Simulation summary

formula	space group	method	remark	result
Cl1 Na1 S1 Sr1	R3m	DFT (LDA)	-	orientationally averaged effective hole mass (harmonic average) 1.397 m₀
Ag1 Ge1 Sn1	F-43m	PET-OMAD-S (machine-learned potential)	-	volume 22.2 Å³/atom
InGa3Al2Sb6	Pmm2	DFT-PBEsol	without LO-TO splitting	ω_max(Γ) 321 cm^-1
As2 B5 Bi2 Sb1	R3m	MACE-MPA-0 (machine-learned potential)	-	volume 17.3 Å³/atom
Au1 Ba1 Sn3	I4mm	PET-OMat-S (machine-learned potential)	without LO-TO splitting	ω_max(Γ) 152 cm^-1
Ge1 Ti2	I4/mcm	r2SCAN+SOC	-	formation energy from the elements -0.62 eV atom⁻¹
Cu2Br3Cl	Pm	r2SCAN+D3(BJ)	-	maximum atom-resolved spin moment 0.525 μ_B
Ba1 Li3 P3 Sr2	R32	PET-OMat-S+D3(BJ) (machine-learned potential)	-	polycrystalline transverse sound velocity 2.841 km/s; Θ_D (elastic) 331.8 K